Simulation summary

At the PBE0-D3(BJ)//ωB97X-D3(BJ) level, cleavage of the CH2Cl–I bond in gas-phase CH2ClI (remark: not checked against measurements) shows a dissociation energy at 0 K of 2.06 eV.
According to r2SCAN + T-matrix and Boltzmann transport, a vacancy on In's site in zinc-blende InAs (F-43m) (charge -3, no free-carrier scattering, 1e20 defects/cm³) (remark: this method missed its lab check on dopants that give free carriers; the defect's scattering is probably a little low; the host's gap nearly or wholly closes in this functional; a lower structure may have been missed; this charge state may not be the stable one) has a reduction in lattice thermal conductivity at 300 K of 63 % and a Δ(1/κ) at 300 K of 71 m K/kW.
According to DFT-PBEsol, adsorbed Cu cluster of size n = 2 on Ir(111) (lowest form found, unreacted with the surface) (remark: the same calculation in r2SCAN+rVV10 missed its lab check) has a per-atom dissociation energy of the supported cluster into isolated adatoms of 0.08 eV, a dissociation energy for loss of one atom as an isolated adatom of 0.17 eV, an energy per atom relative to the bulk metal of 0.41 eV and a cluster binding energy per atom with respect to atoms in vacuum (> 0 if bound) of 3.67 eV.
At the PBE0-D3(BJ)//ωB97X-D3(BJ) level, the gas-phase dissociative ionization e⁻ + BCl(OEt) → B(OEt)⁺ + Cl + 2 e⁻ (remark: not checked against measurements) shows a thermodynamic energy threshold E_thr at 0 K of 12.02 eV.
At the HISS level, the nitrogen-on-oxygen substitutional defect in amorphous indium-gallium-zinc oxide (In:Ga:Zn molar ratio of 1:1:2) (at an O site originally bonded to Ga at 1.80 Å, Ga at 1.88 Å, Zn at 1.96 Å) (remark: a learned potential made the glass; not checked against measurements, and a related check on crystals missed; a single hole may be bound too weakly; one site in one model) shows an effective Hubbard correlation energy U of the defect of 0.94 eV.
At the RPBE on r2SCAN geometries level, Ni diffusion by exchange with a vacancy in Ti2N (dititanium nitride) (P4_2/mnm, No. 136) (on Ti's site, paired with a vacancy of Ti) (remark: not checked against measurements) shows a vacancy–solute binding energy, positive for attraction of 0.48 eV.
According to PBE0-D3(BJ), the gas-phase reaction CH3CH(OH)CH2NCH2 → CH3C(CH2)OH + CH2NH (remark: not checked against measurements) has a Δ_rH(298 K) of 71.7 kJ/mol and an entropy change of the reaction at 298 K and 1 bar of 168 J/(mol K).
At the DFT-r2SCAN level, C replacing Si at the (211) twin in C11b-structured WSi2 (substituting on the most compressed Si site, one solute atom per 0.85 nm²) (remark: not checked against measurements) shows a segregation energy from substitutional solution in the WSi2 bulk (negative when the solute is bound) of -1.85 eV.